Simulation summary

aqueous [CuBr(H2O)4]⁺, square pyramidal, doublet by B3LYP-D4/C-PCM with 12 explicit outer waters → mean length of the Cu–Br bonds 2.504 Å, average Cu–O distance to the coordinated water molecules 2.074 Å, number of hydrogen bonds donated to outer-sphere water molecules 8, hydrogen-bond number N$_{HB}$ (donor: outer waters, acceptor: solute) 5